With r2SCAN+rVV10, we obtain for rhombohedral TlIn2GaCl6 (R3, #146) an electron mass (in the ab plane) of 0.71 m_e and an electron mass (along c) of 1.1 m_e.

Calculations on monoclinic Rb3CePm2S6 (C2/m, #12) with r2SCAN+rVV10 yield an electron mass (along b) of 0.65 m_e, an electron mass (along a) of 0.65 m_e and an electron mass (normal to the ab plane) of 0.73 m_e.